Task: estimate the PET-OMAD-S (machine-learned potential) result for trigonal RbCdGaBr6 (space group P312).
Answer: C44 5.78 GPa, Poisson's ratio (Hill) 0.326, longitudinal acoustic velocity (polycrystalline average) 2.449 km s⁻¹, transverse wave speed cT in a polycrystalline solid 1.245 km s⁻¹ and Debye temperature from elastic constants 127.6 K

Task: estimate the HSE result for monoclinic Ag2In2Te3Se (space group C2).
Answer: formation energy -0.44 eV per atom

Q: What does vdW-DF2 give for cubic HfIrGa (space group F-43m) (on the lattice of HfIrSn)?
A: The N(E) within ~0.2 eV of EF is 1.806 states/eV per atom and the mean Fermi speed is 1.925 10⁵ m/s.

Task: estimate the r²SCAN result for orthorhombic Hf2WSi6 (space group C222).
Answer: N(E) within ~0.2 eV of EF 0.212 states/eV per atom

Task: estimate the SevenNet-0 (machine-learned potential) result for monoclinic Zn2Hg4TeSe5 (space group Cm).
Answer: formation energy -0.35 eV per atom

Q: What does GGA-PBEsol give for tetragonal CaRh2InSi (space group I4mm) (at 5 GPa) (remark: without LO-TO splitting)?
A: The top zone-centre optical mode is 400 cm⁻¹.

Task: estimate the GGA-PBEsol result for InGa2Al3Sb6 (space group P3m1) (+2% biaxial strain in the (11-20) plane) (remark: without LO-TO splitting).
Answer: top zone-centre optical mode 308 cm⁻¹

Task: estimate the rVV10 result for triclinic TiTeSe2S2 (space group P-1) (remark: doubtful: the gap is so narrow that the bands may be crossed or inverted).
Answer: calculated Eg^dir 0.103 eV

Task: estimate the r²SCAN-L result for tetragonal CaMg2Cu4 (space group I4/mmm).
Answer: N(E) within ~0.2 eV of EF 0.345 states/eV per atom

Q: What does GGA-PBEsol give for Sr2CaBN3 (space group P4/mmm)?
A: The formation energy is -1.06 eV per atom.

Q: What does rVV10 give for Ge2O3 (space group R-3)?
A: The volume is 13.8 Å³ per atom.

Experiment gives unstrained PbSe (rocksalt, Fm-3m) a smallest direct gap of 0.29 eV (300 K, direct).
Task: estimate the evGW@r²SCAN result for clausthalite (PbSe) (+4.5% shear strain between [110] and [001]).
Answer: calculated Eg^dir 0.801 eV

Task: estimate the rVV10 result for hexagonal SrMgAl4 (space group P6/mmm).
Answer: bulk elastic modulus 45 GPa

Task: estimate the r²SCAN+SOC result for orthorhombic LaZnAl (space group Imm2).
Answer: calculated bandgap energy 0.00 eV

Q: What does r²SCAN+D3(BJ) give for hexagonal Te2Se (space group P6_3mc) (+2% uniaxial strain along [1-100])?
A: The energy difference ΔE with respect to the unstrained lattice is 2.069 meV/atom and the uniaxial stress (+ tensile, − compressive) is 1.085 GPa.

Q: What does AM05 give for Mn2SnO4 (space group Cmmm)?
A: The maximum site-projected spin moment is 4.371 Bohr magnetons.